Calculated properties

1. IrOTe in P3m1: MACE-MPA-0 (machine-learned potential) lowest optical phonon at the zone centre (negative if imaginary) 115.0 cm⁻¹